DFT results

clean (110) face of GaSb, reaction As (adatom) + Sb (top layer) → As (top layer) + Sb (adatom) (incorporation of an adatom), 1.58 nm² surface cell | r²SCAN+rVV10 (remark: includes a rearrangement of the surface) | d_avg(As–host) for the As adatom's bonds 2.50 Å | average As–host bond length for As in the top layer 2.44 Å
hydroxylated alpha-phase Al₂O₃(11̄02) carrying 4.1 on-top OH and 4.1 bridging OH per nm², etch step *Al + *OH + HF(g) + NH3(g) → *Al-F + H2O(g) + NH3(g) (HF turning OH into H2O, with NH3 as the proton's relay), 1.22 nm² surface cell | r²SCAN+rVV10 (remark: not checked against measurements; a better way to the gas may need less) | energy change on desorption of both gaseous product molecules 2.76 eV
amorphous phase of In-Ga-Zn-O with 2:1:1 cation stoichiometry, In atom (with a share of the trapped electrons; neighbours O at 2.11, 2.18, 2.24, 2.33 and 2.38 Å; nearest metal Ga at 2.65 Å; 1.95 Å from the defect) at an O vacancy with one H 2.9 Å away (charge -1; as H on metal; the missing O was bonded to 2 In, 1 Ga and 1 Zn; the metals nearest to the vacant site are Ga at 1.6 Å, In at 1.9 Å, Zn at 2.3 Å, In at 2.3 Å and Zn at 3.0 Å) | r²SCAN (remark: not checked against measurements; a learned potential made the glass; it may ionize in a larger cell; metals trap two of the electrons, and in HSE06 such forms are almost never as stable as charge +1; without the cell's charged background, about 0.2 eV higher per unit of positive charge; with the core hole its sign may differ) | In 1s binding energy shift without final-state effects, relative to the In average in the defect-free film -0.12 eV | In 1s binding energy shift in the initial-state approximation, relative to the same atom without the defect 0.25 eV
OsAl (Pm3̄m, cubic) | PBEsol on rescaled r²SCAN geometries (remark: not checked against measurements) | area-normalised bulk conductance in the ballistic limit ([110] direction, 300 K) 1.37 ×10¹⁵ S/m²
monoclinic HfO2 (P21/c), interstitial Mg, charge +2 | PBEsol (partly with r²SCAN force constants) + T-matrix (remark: not checked against measurements; the defect's scattering is probably a little low; a charged defect's resonance can depend on the cell's size; the host's anharmonic force constants fit less well than usual) | frequency of the lowest phonon-scattering resonance, sharp or broad, determined from scattering phase shifts 2.6 THz
amorphous Ga-Zn-O with Ga:Zn = 5:1, O atom (bonded to 3 Ga; 2.40 Å from the defect) at an O vacancy (charge +2; the missing O was bonded to 3 Ga; nearest metals Ga at 1.9 Å, Ga at 2.6 Å, Ga at 2.8 Å, Ga at 3.0 Å and Ga at 3.0 Å) | r²SCAN (remark: such values missed their lab check; a learned potential made the glass; includes a lasting rearrangement of the glass) | ¹⁷O NMR quadrupolar coupling parameter C_Q 3.85 MHz | quadrupole asymmetry parameter η 0.29
a single Si adatom on Re(0001) | GGA-PBEsol (remark: not checked against measurements) | Eb of the adatom relative to the free atom (negative = bound) -5.625 eV
HCl-covered Si(100), 5.1 molecules/nm² adsorbed on the clean p(2×2) buckled-dimer reconstruction, removal of one surface atom as SiCl4(g), 1.18 nm² surface cell | RPBE//r²SCAN+rVV10 (remark: not checked against measurements; a rebuilt layer, which a real surface needn't reach; an upper bound) | E_removal (easiest site found, any ligands from the surface) 1.99 eV
zinc-blende AlAs (F-43m), Zn on Al's site, in its lowest form at each charge | HSE (remark: not checked against measurements) | one third of the trace of the isotropic elastic dipole tensor, Tr(P)/3, in the -1 charge state with the Fermi energy at the valence-band edge (positive if the defect expands the lattice) 0.4 eV
(101)-oriented alpha-cristobalite SiO₂ with 4.9 Q3 Si-OH surface sites per nm², band of the antisymmetric Si-C stretch of CH3 bonded to Si (mixed with the rock of CH3 bonded to Si; one mode per cell) at the reacting site before the step O-SiMe3* + ZnEt2 → O-ZnEt* + SiMe3Et (earlier: SiMe3(NMe2) binds at O-H and loses NMe2 as HNMe2), cell area 1.6 nm² | GGA-PBEsol (remark: such values missed their lab check in r2SCAN+rVV10; less sure, as it couples to atoms that were held) | harmonic frequency 670 1/cm
bixbyite indium oxide, Mo_In, charge +2, spin 1/2, on the In site with 6 O at a mean 2.19 Å, about C2 symmetry, nucleus: Mo with 6 O at 1.87 to 2.19 Å, part of the defect and with the most spin | PBEsol on HSE06 geometries (remark: transition-metal guests' couplings missed their lab check; the orbital term is left out, and may be large) | a_iso for molybdenum-95 47.3 MHz | anisotropic ⁹⁵Mo hyperfine constant b (A∥ = a + 2b) 26.8 MHz
MgO (Fm-3m), Ga on Mg's site next to Ga on Mg's site, charge -1, spin 1/2, about C2h symmetry, nucleus: Mg with 6 O at 2.01 to 2.12 Å, 4.45 Å from the atom with the most spin, mean of 2 alike | DD-PBE0 on HSE06 geometries (remark: this charge is never the stable one) | ²⁵Mg quadrupolar coupling constant CQ -5.45 MHz | ∫(ρ↑ − ρ↓) dV over the atom's Voronoi cell 0.004 electrons
anatase titanium dioxide (I4₁/amd, tetragonal), Ni_Ti, charge +2, spin 1, about C2 symmetry, nucleus: Ti with 6 O at 1.87 to 2.37 Å, 2.37 Å from the atom with the most spin, mean of 2 alike | HSE (remark: a lower, rearranged state exists) | ∫(ρ↑ − ρ↓) dV over the atom's Voronoi cell -0.008 electrons | l = 1 component of the spin population in the atom's PAW sphere -0.002 electrons | d-projected spin magnetization within the atom's PAW sphere -0.006 electrons
a-TiSi₂O₆, one NO molecule, at one cell's bottleneck, in a ring of 3 Ti, 4 Si and 7 O atoms, centred 2.12 Å from the nearest atom of the undisturbed glass, closest contact O to O 2.47 Å | r²SCAN+rVV10 (remark: not checked against measurements; a learned potential made the glass; the search can miss sites where the gas takes an electron or reacts; the top is approximate, as no saddle converged) | gas permeation barrier, taken as the maximum insertion energy along the easiest path through the glass with respect to the free gas 0.77 eV | migration energy Em (deepest site to the peak of the lowest-barrier path across the glass) 1.27 eV | ZPE correction to the activation energy of permeation 0.05 eV
hexagonal gallium nitride, Hᵢ-Sn_Ga pair, charge +1, spin 1/2, about Cs symmetry, nucleus: Ga with 4 N at 1.93 to 1.97 Å, 3.2 Å from the atom with the most spin | HSE (remark: this charge is never the stable one; the isotropic part lacks core polarization) | principal value of A(⁶⁹Ga) closest to zero -12.3 MHz | ⁶⁹Ga A-tensor eigenvalue of intermediate magnitude -13.0 MHz | ⁶⁹Ga A-tensor eigenvalue of largest magnitude -14.7 MHz
single O atom inserted into amorphous Ru₇₂B₂₈, averaged over cells, tunneling neglected | RPBE + harmonic transition-state theory on rescaled r²SCAN geometries and vibrations (remark: not checked against measurements; a most stable site has a host atom moved to another place, and a lower one may have been missed; an unconverged hop may be higher; leaves out a cell with no converged saddle; for H in metallic glasses such barriers are mostly above the measured ones; a learned potential made the glass; may be off by several orders of magnitude) | log₁₀(D/m² s⁻¹) at 25 °C -33.8 | log₁₀(D/m² s⁻¹) at 100 °C -28.4 | log₁₀(D/m² s⁻¹) at 400 °C -18.8